formula & space group & case & functional & remark & result \\
\hline
half-Heusler ScPdBi & F-43m & - & DFT-r2SCAN & - & magnetic moment 0.00 μB per atom \\
Sc4SbTe3 & Pm-3m & - & r²SCAN, for the best-conducting or the mean polarisation & above a zero of ε1 at 1.49 eV that is too damped to count & lowest plasmon energy for the most conductive or the average polarisation 16.41 eV \\
CrCoB$_{8}$ & P2/m & - & DFT-r2SCAN & - & theoretical density 4.51 g cm⁻³; energy above the convex hull of competing phases 33 meV/atom; cohesive energy (E$_{coh}$) 5.93 eV atom⁻¹; N(E$_{F}$) 0.14 per eV per atom \\
BaZnCl2F2 & Cmc21 & - & DFT-r2SCAN & - & magnetic moment 0.00 μB per atom \\
NiNbSbO$_{6}$ & P-42$_{1}$m & - & HSE06, on the structure from r²SCAN+U, of the electrons alone, at long wavelengths & - & refraction index 2.179; birefringence δ 0.095 \\
HfGeSi & Cmcm & - & optB86b-vdW & - & magnetic moment 0.00 μB per atom \\
CsAg3Hg2SnAs4Se12 & P-42c & - & r²SCAN+rVV10 & - & formation enthalpy -0.32 eV atom⁻¹ \\
double perovskite strontium copper tellurate & - & temperature: 300 & Boltzmann equation in r²SCAN+U & without scattering by spins & average lattice thermal conductivity at 300 K from the Boltzmann transport equation with r2SCAN+U 2.85 W/(m·K); r2SCAN+U phonon thermal conductivity at 300 K in the direction of poorest heat conduction 2.43 W/(m·K); ratio of the largest to the smallest principal lattice thermal conductivity at 300 K in r2SCAN with a Hubbard U correction 1.3 \\
NaPd3Hg5 & P6/mmm & - & DFT-r2SCAN & - & modulus of rigidity 15 GPa; Young modulus 41 GPa \\
Pd$_{4}$ZnAl$_{3}$ & P4/mmm & - & DFT-r2SCAN & - & modulus of rigidity 52 GPa; Young modulus 141 GPa \\
Ti$_{3}$Nb$_{2}$C$_{3}$N$_{2}$(01-14) surface & P-3m1 & - & DFT-r2SCAN & - & γ$_{surf}$ 2.02 J/m^2 \\
VRuB4 & Pmmn & (011) surface & DFT-r2SCAN & - & γ$_{surf}$ 2.91 J/m^2 \\
Co$_{3}$TiO$_{8}$(031) surface & Immm & - & DFT-r2SCAN & - & γ$_{surf}$ 1.14 J/m^2 \\
LiGaO$_{2}$ (lithium gallium oxide) & Pmc2$_{1}$ & - & a calculation of effective masses (r²SCAN on HSE06's structure, without spin-orbit coupling) & - & energy separation between the CBM and the opposite-spin conduction band edge 0.00 eV; energy separation to the next conduction band at the CBM 3.14 eV; smallest energy separation to the next band among states near the valence band maximum 0.02 eV; hole effective mass in the lightest direction 1.33 m_0; maximum eigenvalue of the hole effective-mass tensor 8.56 m_0; magnitude of the exchange splitting of the valence band edge 0.00 eV \\
(BF3)(SeOF2)(CF4)2 & P1 & - & r²SCAN+D4 & - & magnetic moment 0.00 μB per atom \\
K$_{4}$BaZn$_{6}$P$_{6}$ & P312 & - & DFT-r2SCAN & - & energy separation to the next conduction band at the CBM 0.77 eV; smallest energy separation to the next band among states near the valence band maximum 0.00 eV; hole effective mass in the lightest direction 0.31 m_0; maximum eigenvalue of the hole effective-mass tensor 7.95 m_0; magnitude of the exchange splitting of the valence band edge 0.00 eV; vertical energy spacing from the valence band edge to the next band below 0.00 eV \\